According to one-shot HSE06 on r²SCAN+rVV10 orbitals and geometries, a free-standing (112) film of 8 cation layers cut from tetragonal (P42/nmc) Hf0.5Zr0.5O2 (indexed on a 3.6 × 3.6 × 5.2 Å cell, Hf and Zr in alternate planes, with 2 H2O taken up on each face per 37 Å² cell) (remark: the same calculation in r2SCAN+rVV10 missed its lab check; it may have no barrier to the lower form; rough, as the bare film leaves this phase; only metastable) has an adsorption energy per H2O relative to the bare film (negative if favorable) of -1.373 eV.
At the one-shot HSE06 on r²SCAN+rVV10 orbitals and geometries level, a freestanding (001)-oriented HfO2 thin film 8 cation layers thick, cut from the ferroelectric orthorhombic Pca2_1 phase (polarization along the c axis, (1×2) surface cell, 1 O²⁻ added to the positive side and 1 removed from the negative side per 52 Å²) (remark: not checked against measurements; rough, as the bare film leaves this phase) shows an energy change relative to the bare film per pair of surface charges added (negative = favorable) of 4.087 eV.
At the r²SCAN on r²SCAN+rVV10 geometries level, a freestanding (001)-oriented ZrO2 thin film 6 cation layers thick, cut from the ferroelectric orthorhombic Pca2_1 phase (polar axis [001], 27 Å² surface cell with 1 × (N substituted for O on the P+ surface, H⁺ adsorbed on the P− surface)) (remark: not checked against measurements; rough, as the bare film leaves this phase) shows a surface charge-pair formation energy E_f with respect to the clean film (per pair, NH3 in, H2O out, favorable if negative) of 2.420 eV.
According to PBEsol on r²SCAN+rVV10 geometries, a wurtzite AlN (0001) slab model (space group P63mc, 3 cation layers, no substrate) ((2×2) surface cell of 33 Å², F⁻ added to the positive face and H⁺ to the negative face, 3 of each) (remark: not checked against measurements; rough, as the bare film leaves this phase) has a reaction energy relative to the bare film per pair of charges added to the surfaces, with uptake of HF (negative if favorable) of -2.629 eV.